Computed values

crystal	case	theory	remark	O 1s core-electron binding-energy shift with respect to O bonded to H and C in gaseous C2H5OH [eV]
(1-102) face of alpha-phase Al2O3, hydroxylated to 4.1 terminally bound and 4.1 bridge-bonded OH per nm²	O atom (bonded to H and C, and to Al of the surface; accepting an H bond from O, donating an H bond to O) of intact adsorbed EtOH, at a coverage of 0.82/nm²	HSE06 ΔSCF on r2SCAN+rVV10 geometries	not checked against measurements	-0.49